When the transition state for H₂O + SiH(OSiH₃)₃ → H₂ + Si(OH)(OSiH₃)₃ in the gas phase (singlet path; second reactant: a molecular model of a hydride; surface modeled: silica) is calculated with ωB97X-D3(BJ), the Si···O separation in the nascent bond is 1.83 Å and the BO_Mayer(Si–O) of the forming bond is 0.76.